r²SCAN+rVV10 gives (1,3-cyclohexadiene)(methylcyclopentadienyl)iridium adsorbed on α-cristobalite SiO2(101) with 4.9 single silanols per nm² (coverage 0.61 per nm², intact) a d_min(Ir_ads···H_surf), nonbonded of 2.52 angstrom and a largest Ir-C bond length change, adsorbed minus free molecule of 0.011 angstrom.